OH-covered Cu2O(100) (5.6 bridging OH per nm²), a model for native Cu oxide, reaction O-[C4H12NSi]* + MoCl5 → O-MoCl4* + [C4H12NSi]Cl at a full inhibitor layer of bis(dimethylamino)dimethylsilane (bound by SiMe2(NMe2)2 + H* → SiC4H12N* + C2H7N; 1.4 per nm²), less one molecule per cell,, 1.43 nm² supercell | r²SCAN+rVV10 | r‡(Si–Cl) for the reacting atoms: 2.32 Å | r‡(Mo–O) for the reacting atoms: 2.09 Å | r‡(Si–O) for the reacting atoms: 2.09 Å | r‡(Mo–Cl) for the reacting atoms: 2.43 Å
gaseous FeI2(CO)⁻, quartet, anion of: carbonyldiiodoiron | ωB97X-D3(BJ) | zero-point energy: 0.236 eV | lowest harmonic frequency: 36 cm⁻¹ | highest ν_harm: 2045 cm⁻¹
an O vacancy holding two H in amorphous In-Zn oxide (In:Zn = 1:2) | DD-PBE0 (remark: a learned potential made the glass; not checked against measurements) | spread (1σ) over sites in the reaction energy per H of H2 gas filling the vacancy, with charge 0 empty and 0 filled and the Fermi energy at the CBM: 0.06 eV | spread (1σ) over sites in the reaction energy per H of H2 gas filling the vacancy, with charge +2 empty and 0 filled and the Fermi energy at the CBM: 0.60 eV
the gas-phase reaction ZnH(OiPr) → Zn(OiPr) + H | a collision-limit estimate on r²SCAN-D4//PBE0-D3(BJ) (remark: not checked against measurements) | upper-limit estimate of log10(k_∞ / s⁻¹) at T = 200 °C: -19.9 | upper-limit estimate of log10(k_∞ / s⁻¹) at T = 300 °C: -13.6 | upper-limit estimate of log10(k_∞ / s⁻¹) at T = 400 °C: -9.1
electron-attachment-induced dissociation of gaseous SnS into S⁻ and a neutral tin atom | B2GP-PLYP-D3(BJ)//ωB97X-D3(BJ) (remark: not checked against measurements; an atom's spin-orbit lowering may be too small) | thermodynamic threshold (T = 0 K): 2.87 eV
elementary step CH3N(CH3)CH2CH2NCH3* → CH3N(CH3)CH2CH2NCH2* + H* at the Ni/Si-terminated (111) surface of NiSi | RPBE//rev-vdW-DF2 (remark: not checked against measurements) | reaction energy E_rxn, non-interacting separate adsorbates: -0.05 eV
ZrO2 with the monoclinic P21/c structure, Gd acceptors on 6.25% of the cation sublattice, O-site vacancies (1.56%) providing charge compensation, cell and ions relaxed to zero stress, single Zr30Gd2O63 SQS cell | HSE06 (remark: not checked against measurements; 4f levels left out) | theoretical band gap (counting any defect levels): 5.3 eV
gaseous BMeBr2, name: dibromo(methyl)borane | CCSD(T)//ωB97X-D3(BJ) (remark: not checked against measurements) | adiabatic EA: 0.40 eV | first VDE of the corresponding monoanion: 1.42 eV